Computed values

CdHgTe6Zn4 (P3m1, No. 156) was studied in Stillinger-Weber (force field), where its compression modulus equals 49 GPa.
Within r2SCAN, Sc2InYN4 (Cmmm) is found to have a mean atomic volume of 12.6 Å³ per atom.